First-principles data

crystal & symmetry & case & theory & remark & result \\
\hline
Sc$_2$FeRuIn$_2$ & Amm2, no. 38 & +3.6% uniaxial strain along [100], other dimensions held & DFT-HSE06 & - & mean NN distance 2.735 Å; min. Ru–1NN distance 2.701 Å; longest Ru–neighbour distance in the first coordination sphere 2.874 Å \\
Ta$_2$CTe$_2$ & R$\bar{3}$m, no. 166 & on the lattice of Ta2CSe2 & r2SCAN+D3(BJ) & - & mean NN distance 2.426 Å; ⟨d⟩ from the Te site to its 3 NNs 2.754 Å \\
CdHgZn$_2$Te$_4$ & Cm, no. 8 & +2% uniaxial strain along [100], other dimensions held & DFT-HSE06 & - & mean NN distance 2.724 Å; min. Cd–1NN distance 2.831 Å; longest Cd–neighbour distance in the first coordination sphere 2.863 Å \\
InAl$_3$P$_3$Sb & Pmm2, no. 25 & on the lattice of GaAl3P3Sb & DFT-r2SCAN & - & mean NN distance 2.402 Å; ⟨d⟩ from the In site to its 4 NNs 2.502 Å \\
Ba$_2$La$_2$O$_5$ & C2/m, no. 12 & on the lattice of Ba2Y2O5 & DFT-PBEsol & - & mean NN distance 2.350 Å; ⟨d⟩ from the La site to its 6 NNs 2.345 Å \\
InHBrI & R3m & on the lattice of YHBrI & rVV10 & - & mean NN distance 2.688 Å; ⟨d⟩ from the In site to its 3 NNs 2.273 Å \\
CdIn$_2$GeN$_4$ & I$\bar{4}$2m, no. 121 & on the lattice of ZnIn2GeN4 & DFT-r2SCAN & - & mean NN distance 1.950 Å; ⟨d⟩ from the Cd site to its 4 NNs 2.206 Å \\
TaWSe$_3$Te & P3m1, no. 156 & +3% biaxial strain in the (0001) plane, other dimensions held & r2SCAN+rVV10 & - & mean NN distance 2.621 Å; min. Se–1NN distance 2.587 Å; longest Se–neighbour distance in the first coordination sphere 2.588 Å \\
HfFeIrZn & F$\bar{4}$3m, no. 216 & on the lattice of TiFeIrZn & DFT-r2SCAN & - & mean NN distance 2.613 Å; ⟨d⟩ from the Hf site to its 8 NNs 2.613 Å \\
Pb6MgSe7 & I4/mmm & on the lattice of Pb6CdSe7 & DFT-r2SCAN & - & mean NN distance 2.908 Å; ⟨d⟩ from the Mg site to its 6 NNs 2.943 Å \\
NaCl-type strontium monoxide & - & +2.25% uniaxial strain along [001], other dimensions held & DFT-r2SCAN & - & mean NN distance 2.585 Å; min. Sr–1NN distance 2.585 Å; longest Sr–neighbour distance in the first coordination sphere 2.643 Å \\
MgLa2HfO6 & R-3 & on the lattice of MgLa2GeO6 & DFT-r2SCAN & - & mean NN distance 2.044 Å; ⟨d⟩ from the Hf site to its 6 NNs 2.014 Å \\
ordered AlP$_{0.5}$Sb$_{0.5}$ & R3m, no. 160 & +2.4% biaxial strain in the (0001) plane, other dimensions held & DFT-r2SCAN & - & mean NN distance 2.483 Å; min. Sb–1NN distance 2.631 Å; longest Sb–neighbour distance in the first coordination sphere 2.685 Å \\
trigonal Hf1 Mo1 Se3 Te1 & P3m1 & at the lattice parameters of TiMoSe$_{3}$Te & r2SCAN+rVV10 & - & mean NN distance 2.615 Å; ⟨d⟩ from the Hf site to its 6 NNs 2.630 Å \\
V$_5$Ga & Cmmm, no. 65 & on the lattice of V5Si & DFT-r2SCAN & - & mean NN distance 2.539 Å; ⟨d⟩ from the Ga site to its 14 NNs 2.746 Å \\
LaGa$_6$Si & P4/mmm, no. 123 & on the lattice of LaGa6Al & DFT-r2SCAN & - & mean NN distance 2.654 Å; ⟨d⟩ from the Si site to its 8 NNs 2.666 Å \\
EuOH & R-3m & -4.5% biaxial strain in the (0001) plane, other dimensions held & DFT-PBEsol & - & mean NN distance 2.221 Å; min. O–1NN distance 2.188 Å; longest O–neighbour distance in the first coordination sphere 2.365 Å \\
WRuRhPt & Pmmm, no. 47 & on the lattice of NbRuRhPt & DFT-PBEsol & - & mean NN distance 2.708 Å; ⟨d⟩ from the W site to its 12 NNs 2.738 Å \\
ZnSm$_2$Y & P4mm, no. 99 & on the lattice of MgSm2Y & DFT-PBEsol & - & mean NN distance 3.258 Å; ⟨d⟩ from the Zn site to its 12 NNs 3.326 Å \\
Hf$_2$TiSe$_6$ & P$\bar{3}$m1, no. 164 & on the lattice of Hf2TiS6 & r2SCAN+D3(BJ) & - & mean NN distance 2.589 Å; ⟨d⟩ from the Se site to its 3 NNs 2.589 Å \\
ordered W$_{0.5}$Mo$_{0.5}$Ru & P4/mmm, no. 123 & - & DFT-PBEsol & - & mean NN distance 2.723 Å; lattice parameter a 2.757 Å; c-axis lattice parameter 7.611 Å; ⟨d⟩ from the Ru site to its 12 NNs 2.735 Å \\
AlBP$_2$ & P3m1, no. 156 & on the lattice of GaBP2 & DFT-r2SCAN & - & mean NN distance 2.099 Å; ⟨d⟩ from the Al site to its 4 NNs 2.273 Å \\
LaCu & P63/mmc & on the lattice of LaIr & DFT-r2SCAN & - & mean NN distance 2.926 Å; ⟨d⟩ from the Cu site to its 8 NNs 2.944 Å \\
CaPbTi$_2$O$_6$ & P4mm, no. 99 & - & DFT-r2SCAN & doubtful & mean NN distance 1.985 Å; c-axis lattice parameter 8.327 Å; ⟨d⟩ from the Ca site to its 12 NNs 2.802 Å \\